{"formula": "short-circuited TiN(111)/Al₀.₆₇Sc₀.₃₃N(0001)/TiN(111) capacitor with a wurtzite film and Ti-terminated electrodes", "case": "8 cation planes thick, ordered alloy with zigzag chains of the rarer cation, rock-salt TiN strained to fit the film, abrupt single-domain model, polarized from bottom to top, with one N vacancy in the layer of cation plane 5 from the bottom, one per 55 Å², neutral cell, planes counted from the interface that the polarization points away from", "xc": "r²SCAN+rVV10", "remark": "not checked against measurements; the electrode is strained by up to 5.6%", "layer-averaged cation Bader charge (cation layer 1) [e]": 2.14, "layer-averaged cation Bader charge (cation layer 2) [e]": 2.23, "layer-averaged cation Bader charge (cation layer 3) [e]": 2.23, "layer-averaged cation Bader charge (cation layer 4) [e]": 2.12, "layer-averaged cation Bader charge (cation layer 5) [e]": 2.07, "layer-averaged cation Bader charge (cation layer 6) [e]": 2.22}
{"formula": "zero-bias junction of FE Hf₀.₅Zr₀.₅O₂(001) (Pca2_1) with O-terminated IrO₂(100) on both sides", "case": "6 cation planes thick, ordered alloy, rutile IrO2 strained to fit the film, abrupt single-domain model, polarization counted from cubic fluorite, polarity named as it started, planes counted from the interface that the polarization points away from", "xc": "r²SCAN+rVV10", "remark": "not checked against measurements; the film distorted out of its phase", "layer-averaged cation Bader charge (cation layer 1) [e]": 2.65, "layer-averaged cation Bader charge (cation layer 2) [e]": 2.67, "layer-averaged cation Bader charge (cation layer 3) [e]": 2.67, "layer-averaged cation Bader charge (cation layer 4) [e]": 2.67, "layer-averaged cation Bader charge (cation layer 5) [e]": 2.66, "layer-averaged cation Bader charge (cation layer 6) [e]": 2.64}